(H3O)AsF6 (space group P-1); r2SCAN+rVV10 shifted to the HSE06 gap; threshold energy for direct absorption of 1 per micrometer: 8.42 eV; calculated absorption onset relative to the band gap: 0.46 eV; threshold energy for direct absorption of 10 per micrometer: 8.80 eV; absorption coefficient at 589 nm from direct transitions: 0.00 per μm; ideal solar cell efficiency for a 0.5 μm thick absorber with direct absorption only: 0.0 %
Ag7Zn2Sn2 (space group Cm); DFT (r2SCAN); Zn–Zn nearest-neighbor distance: 2.75 Å; first-neighbor distance r(Ag–Zn): 2.76 Å; Ag–Ag nearest-neighbor distance: 2.82 Å; first-neighbor distance r(Ag–Sn): 2.84 Å